compound; space group; functional; energy of mixing from CaGe2O5 and MgGe2O5 in the Pbam structure [meV/atom]
monoclinic CaMg3Ge8O20; Pm; GGA-PBEsol; 4.452